Simulation summary

At the PBE+D3(BJ) level, Mo3ReS4Se4 [Pm] shows a formation energy from the elements of -0.70 eV/atom. According to DFT (PBE), monoclinic Al2GaInO6 [Cm] (remark: doubtful: it includes the strain energy of another functional's geometry) has a formation energy from the elements of -2.23 eV/atom. At the DFT (PBEsol) level, Cu2O [Pn-3m] shows a formation energy from the elements of -0.41 eV/atom. Experiment gives Cu2O (Pn-3m) a formation enthalpy of -168.6 kJ/mol (cuprite, 298 K). According to PET-MAD-S 1.6 (machine-learned potential), orthorhombic C3Nb2Si2Ta3 [Imm2] has a formation energy from the elements of -0.26 eV/atom. According to DFT (PBE), theta-aluminum oxide has a formation energy from the elements of -2.98 eV/atom. As measured, Al2O3 (α, R-3c) has a formation enthalpy of -1669.8 kJ/mol (298 K). According to PW91, monoclinic Cu3Ni2 [C2/m] (remark: doubtful: it includes the strain energy of another functional's geometry) has a formation energy from the elements of 0.04 eV/atom. At the revPBE level, Sn4InSb3Se10 [Pm] (remark: doubtful: it includes the strain energy of another functional's geometry) shows a formation energy from the elements of -0.29 eV/atom. At the DFT (PBE) level, rhombohedral Co2NbSb2Sc [R3m] (remark: doubtful: it includes the strain energy of another functional's geometry) shows a formation energy from the elements of -0.48 eV/atom. At the DFT (PBE) level, hexagonal AlCMoNb [P-6m2] shows a formation energy from the elements of -0.40 eV/atom. At the DFT (PBEsol) level, orthorhombic AgInSn [Amm2] shows a formation energy from the elements of -0.01 eV/atom. According to MACE-MPA-0 (machine-learned potential), rhombohedral Ge3Hf3N8 [R3] has a formation energy from the elements of -0.71 eV/atom. At the PET-OMAD-S (machine-learned potential) level, rhombohedral Li3NbSTe3 [R3m] shows a formation energy from the elements of -0.75 eV/atom. According to PET-OMAD-S (machine-learned potential), TeSe [C2] has a formation energy from the elements of -0.02 eV/atom. At the DFT (PBEsol) level, tetragonal Hg2MgTe4Zn [I-4] shows a formation energy from the elements of -0.38 eV/atom. At the DFT (PBE) level, triclinic Al6In3Zn [P1] shows a formation energy from the elements of 0.11 eV/atom. At the DFT (PBE) level, NaSbSe2 [Fd-3m] shows a formation energy from the elements of -0.63 eV/atom.